Zr3TiCd2Au2 (space group P21/m, no. 11) by DFT-r2SCAN -> atomic volume 20.2 A^3/atom
Rb2Ni3S4 (space group Fmmm, no. 69), Vac_S (q = 0) center, 36-atom supercell, referenced to the pure elements by MACE-MPA-0+D3(BJ) (machine-learned potential) -> defect formation enthalpy ΔH_f 2.46 eV
MnNi3Zn2 (space group P-3m1), (10-10) surface, 10.4 Å film by HSE12 -> theoretical E_g 0.00 eV
Cu7Sn (space group Fm-3m), Sb substituting for Sn, 1 in 4 by DFT (LDA) -> D(E) averaged from about 0.4 eV below to about 0.4 eV above E_F 0.300 states/eV per atom